{"compound": "wurtzite GaN with a pair of Sc atoms on Ga sites at the 180° domain wall on (10-10)", "system": "IDB* zigzag boundary, defect charge q = 0, at (0.333, 0.667, 0) and (-0.333, 0.333, -0.5) in units of the non-polar parent's lattice vectors, sheet density of one defect per 99 Å², wall translated with a flat profile", "method": "PBEsol on r²SCAN+rVV10 geometries", "remark": "not checked against measurements", "highest overall energy barrier for domain-wall motion past the defect in the easier direction [eV]": 3.530, "highest overall energy barrier for domain-wall motion past the defect in the harder direction [eV]": 3.555, "activation energy for motion of an equal area of pristine domain wall [eV]": 3.305}
{"compound": "gas-phase reaction Ir(Me-amd)(CO)2 + NH3 → Ir(NH2)(CO)2 + HMe-amd", "system": "Me-amd: N,N'-dimethylacetamidinato", "method": "PBE0-D3(BJ)", "magnitude of the imaginary vibrational frequency at the first-order saddle point [cm⁻¹]": 966, "d_TS(N-H), breaking bond [Å]": 1.253, "d_TS(Ir-N), breaking bond [Å]": 3.292, "N-H distance of the forming bond at the TS [Å]": 1.293, "Ir-N distance of the forming bond at the TS [Å]": 2.091}
{"compound": "amorphous porous organosilicate (SiCOH) with a 2:3 molar ratio of methyl groups to silicon (Si27C18O45H54 structural model)", "system": "one CO2 molecule, closest guest–host pair C···H at 2.75 Å, in one cell's bottleneck centred 2.64 Å from the nearest atom of the glass without the guest", "method": "rev-vdW-DF2 on r²SCAN+rVV10 geometries", "remark": "not checked against measurements; the glass is a bond-switching model; one of the path's saddles is unconfirmed, so the barrier may be too low; a lower path may be missing", "percolation barrier for permeation through the glass, measured from the free gas [eV]": -0.16, "diffusion energy barrier ΔE_diff (top of the easiest pathway through the glass, with the lowest-energy site as zero) [eV]": 0.16}
{"compound": "methylated a-SiO2 (SiOCH model) with 2.8 Si-CH3 and 1.4 OH per nm²", "system": "reaction [C2H3O2]* + HfCl4 → Cl* + [C2H3O2]HfCl3 at a full inhibitor layer of acetic acid (bound by AcOH + OH* → C2H3O2* + H2O; 0.7 per nm²), at a gas pressure of 10 Pa, in a 1.45 nm² simulation cell", "method": "transition-state theory on optB88-vdW//r²SCAN+rVV10", "remark": "not checked against measurements; one patch of a glass that a learned potential made; the slab may have a lower form; with estimated vibrations", "log10 k_fwd (k_fwd in s⁻¹, adsorbed reactant) at 250 °C": -0.9}
{"compound": "bare Ir(111)", "system": "surface Ir atom (bonded to 9 Ir, and to Ge of the adsorbate; 0.1 Å above the adsorbate-free surface's top heavy atom) beside reacted GeCl4 (split into Cl3Ge (on Ir) and Cl (on Ir)), coverage 0.98 per nm²", "method": "r²SCAN+rVV10", "remark": "other products may be lower", "length of the shortest iridium–iridium bond [Å]": 2.70, "length of the longest iridium–iridium bond [Å]": 2.79, "Ir–Ge bond length to the adsorbate [Å]": 2.34}
{"compound": "Cu(CH3C(O)CHC(CH2)O)(P(CH3)3) adsorbed on Cu(111)", "method": "rev-vdW-DF2", "sum of net atomic Bader charges over the adsorbate [e]": -0.34, "adsorption-induced work function change at a coverage of one adsorbate per 1.41 nm² [eV]": -1.11, "harmonic ν_max of the adsorbate [cm⁻¹]": 3082}
{"compound": "rutile tin dioxide", "system": "nickel-for-tin substitution", "method": "HSE06", "remark": "this method missed its lab check on levels", "FWHM at 300 K of the luminescence from hole capture by a centre of charge -2 [eV]": 0.56}
{"compound": "reaction Mo(C6H6)2* → Mo(cyclo[CCHCHCHCHCH])(C6H6)* + H* on Mo(110) precovered with 1.1 C6H6 per nm²", "system": "slab cell with a surface area of 1.75 nm²", "method": "optB88-vdW//rev-vdW-DF2", "remark": "the same calculation in rev-vdW-DF2 missed its lab check on clean surfaces' barriers", "transition-state energy relative to the adsorbed reactant [eV]": 0.82, "change in apparent activation energy relative to the clean surface, both measured from the gas phase [eV]": 0.38}
{"compound": "(103) twin boundary of C54-structured TiSi2", "system": "a < b < c setting", "method": "PBEsol + Landauer transport", "remark": "the same calculation in r2SCAN missed its lab check on pure metals' clean boundaries", "ASR (area-specific resistance) [fΩ m²]": 1.14, "average probability of electron reflection [%]": 40.1, "Landauer conductance per unit cross-sectional area [×10¹⁵ S/m²]": 0.3516}
{"compound": "otherwise H-passivated Si(001)-2×1 surface", "system": "reaction Cl* + H* → HCl(g) (recombinative desorption) with one atom from each of two neighbouring top atoms that aren't dimerised (SiH-Cl and SiH-H), in-plane supercell area 2.36 nm²", "method": "ωB97M-V//r²SCAN+rVV10 with a CCSD(T) cluster correction", "remark": "r2SCAN+rVV10 missed its lab check on barriers; a lower path may exist", "activation energy [eV]": 2.37, "E_a,rev (from adsorbed products) [eV]": 1.57}
{"compound": "structural model 2 of GeO2 on (001)-oriented Ge", "system": "mean line of the regular Ge atoms inside the amorphous GeO2 in a stack", "method": "HSE06 ΔSCF", "remark": "one small model of the interface; includes this model's interface dipole", "difference of the Ge 2p binding energy from that of gaseous GeH4 (the solid's counted from the valence band maximum of Ge, and the gas's from the vacuum level) [eV]": -5.30}
{"compound": "gas-phase reaction Si(NEtMe)(OMe)3 → SiH(OMe)3 + MeN=CHMe", "method": "transition-state theory on PBE0-D3(BJ)", "remark": "not checked against measurements", "decadic logarithm of k∞ in s⁻¹ at a temperature of 200 °C": -20.2, "decadic logarithm of k∞ in s⁻¹ at a temperature of 300 °C": -14.4, "decadic logarithm of k∞ in s⁻¹ at a temperature of 400 °C": -10.2}
{"compound": "third transition state in the aqueous cleavage of the B-O bond of B(OH)F-OSi(OH)3 (a cluster model of borosilicate glass) by H3PO4", "system": "3 further explicit waters, etchant at 1 mol/L, associative path; at this point: B-O breaks", "method": "B3LYP-D4/C-PCM", "B–O distance to the leaving group [Å]": 2.081, "imaginary frequency magnitude [cm⁻¹]": 123}
{"compound": "Ti2AlC", "space_group": "P63/mmc, hexagonal", "system": "O_i migration, parallel to the (001) plane, where diffusion is fastest, p(O2) = 1 bar, dilute limit, compound formation neglected", "method": "PBEsol + harmonic transition-state theory on rescaled r²SCAN geometries and vibrations", "remark": "not checked against measurements; one saddle of the network is mostly a move of host atoms, with an assumed prefactor; reaching this path from the most stable site may cost more; beyond the dilute limit, so only a formal value", "log₁₀ of the permeability Φ (atoms m⁻¹ s⁻¹) at 100 °C": 52.9, "log₁₀ of the permeability Φ (atoms m⁻¹ s⁻¹) at 400 °C": 37.2, "log₁₀ of the permeability Φ (atoms m⁻¹ s⁻¹) at 800 °C": 30.1}
{"compound": "amorphous In-Zn mixed oxide with a molar In-to-Zn ratio of 1:5", "system": "Zn atom (bonded to 4 O; 3.67 Å from the defect) at an O vacancy holding one H (charge +1; as H on metal; the missing O was bonded to 3 In; nearest metals In at 2.1 Å, In at 2.2 Å, In at 2.9 Å, In at 3.5 Å and Zn at 3.6 Å)", "method": "r2SCAN", "remark": "such values missed their lab check; a learned potential made the glass", "⁶⁷Zn quadrupolar coupling constant C_Q [MHz]": 23.6, "quadrupolar asymmetry parameter η_Q": 0.54}
{"compound": "rutile-phase TiO2 containing 1 Sr in place of Ti and 1 vacant O site per 8 formula units", "system": "most stable ordering identified (Cm), optimized at zero stress", "method": "PBEsol", "remark": "not checked against measurements", "lowest Γ-point optical phonon frequency (23-atom cell, no LO-TO splitting) [cm⁻¹]": 23, "maximum zone-center optical frequency ω_max for the 23-atom cell excluding LO-TO splitting [cm⁻¹]": 859}
{"compound": "Cu2O(100) with 5.6×10¹⁴ cm⁻² bridging OH (copper native oxide model)", "system": "reaction Mo(C6H6)2 → Mo(C6H6)* + C6H6, at a gas pressure of 10 Pa, in a 1.43 nm² simulation cell", "method": "transition-state theory on rev-vdW-DF2//r²SCAN+rVV10", "remark": "this method missed its lab check on sticking probabilities; a higher saddle may lie on the way; a lower path may exist; a structure isn't fully relaxed; an unconfirmed saddle; its electronic state is in doubt; with estimated vibrations", "decadic logarithm of the reaction probability per incident molecule at 250 °C": -12.3}
{"compound": "dissociation of adsorbed CH3N(C)CH2CH2N(CH2)CH3 into adsorbed CH3N(C)CH2CH2N(CH)CH3 and H on the Al/Co-terminated CoAl(110) surface", "method": "RPBE//rev-vdW-DF2", "transition-state energy relative to the adsorbed reactant [eV]": 0.27}
{"compound": "InP(100)-(2×2), ending in P dimers with one H each", "system": "etch step *In + *PH + HF(g) + H2O(g) → *In-F + *PH-H + H2O(g) (HF splitting its H-F bond over In and PH, with H2O as the proton's relay), 1.39 nm² cell", "method": "transition-state theory on HSE06-D3(BJ)//r²SCAN+rVV10", "remark": "not checked against measurements", "log10 of the first-order rate constant in s⁻¹ for reaction of the adsorbed reactant at 25 °C": -3.2, "log10 of the first-order rate constant in s⁻¹ for reaction of the adsorbed reactant at 250 °C": 3.1, "log10 of the first-order rate constant in s⁻¹ for reaction of the adsorbed reactant at 600 °C": 6.5}
{"compound": "clean GaAs(001) β2(2×4)", "system": "reaction SiH4(g) → SiH3* + H* (dissociative adsorption) at the two atoms of one dimer (bare As and bare As), for a top dimer in a 2.55 nm² periodic cell", "method": "rev-vdW-DF2//r²SCAN+rVV10", "remark": "r2SCAN+rVV10 missed its lab check on barriers; a lower path may exist", "activation energy from the adsorbed state [eV]": 1.92, "ΔE_TS with reactants at infinite separation as reference [eV]": 1.64, "reverse barrier [eV]": 1.18, "overall kinetic barrier (largest cumulative energy climb between any state and a later one) [eV]": 1.92}
{"compound": "the gas-phase dissociative ionization e⁻ + MgCl → Mg + Cl⁺ + 2 e⁻", "method": "r²SCAN-D4//ωB97X-D3(BJ)", "remark": "not checked against measurements", "thermochemical reaction threshold ΔE(0 K) [eV]": 16.56}
{"compound": "amorphous In-Ga mixed oxide with a molar In-to-Ga ratio of 3:1", "system": "In atom (bonded to 5 O; 3.87 Å from the defect) at interstitial H (charge -1; as a hydroxyl; nearest metals In at 2.7 Å, In at 2.7 Å, In at 2.7 Å, In at 2.8 Å and In at 2.9 Å)", "method": "HSE06 on r²SCAN geometries", "remark": "such values missed their lab check, which had only other elements; a learned potential made the glass; it may ionize in a larger cell; metals trap two of the electrons, and in HSE06 such forms are almost never as stable as charge +1", "¹¹⁵In nuclear quadrupole coupling constant (C_Q) [MHz]": -149}
{"compound": "bare Ru(0001)", "system": "reaction [C2H5S]* + Ru(EtCp)2 → EtCp* + [C2H5S]Ru(EtCp) (Ru(EtCp)2 = bis(ethylcyclopentadienyl)ruthenium) at a full inhibitor layer of ethanethiol (bound by EtSH → C2H5S* + ½ H2; 6.3 per nm²), 1.57 nm² cell, gas at 10 Pa", "method": "transition-state theory on r²SCAN+rVV10", "remark": "not checked against measurements; a structure isn't fully relaxed; an inhibitor lifts off the surface, over an unknown barrier; from a constrained structure, not a true saddle; with estimated vibrations", "log₁₀ of the Arrhenius prefactor for the surface reaction starting from the adsorbed state, in s⁻¹, at 250 °C": 12.8, "log10 k_fwd (k_fwd in s⁻¹, adsorbed reactant) at 250 °C": -42.9}
{"compound": "gaseous TaF5(thf)⁻", "system": "doublet, anion of: pentafluoro(tetrahydrofuran)tantalum", "method": "ωB97X-D3(BJ)", "shortest Ta–F bond length (central atom to ligand) [Å]": 1.925, "maximum Ta–F distance (central atom to ligand) [Å]": 2.019, "Ta-O internuclear distance [Å]": 2.292, "minimum F-Ta-F angle [degrees]": 88, "maximum F-Ta-F angle [degrees]": 174, "smallest angle subtended at tantalum by its fluorine and oxygen neighbours [degrees]": 80}